First-principles data

crystal & symmetry & case & method & result \\
\hline
monoclinic PdPtBa$_{2}$(100) & P2$_{1}$/m & slab thickness = 11.4 Å & MACE-MPA-0 (machine-learned potential) & surface energy 0.48 J/m2 \\
trigonal Zr$_{2}$HfC$_{3}$(10-10) & P-3m1 & slab thickness = 11.4 Å & r2SCAN meta-GGA & density of states within about 0.2 eV of the Fermi level 0.405 states/eV per atom \\
tetragonal PbZr$_{2}$O$_{2}$ & I4/mmm & neutral Zr on the Pb site, supercell size: 25 atoms, reference: pure elements & PET-OMAD-S (machine-learned potential) & defect formation energy 1.86 eV \\
Sn4SeTe3 & P2/c & neutral Sn-on-Se antisite, 32-atom cell & DFT (PBEsol) & calculated gap between filled and empty levels 0.000 eV \\